Calculated properties

1. Pnma NiSi(010) ∥ TaN(0001) (WC-type, Ta-terminated) coincidence interface with P on an Ni site, Γ = 1/1.42 atoms/nm², 5:19 interface supercell, twisted by 7.4°, TaN lattice strained 3.5% and -3%: r2SCAN meta-GGA (remark: not checked against measurements; an idealized interface, with no sites tried inside the TaN; the host has moments that may be an artifact; the conductor would break within itself first) E_seg^FS, substitutional solute from bulk NiSi to the NiSi fracture surface (negative = bound) -4.20 eV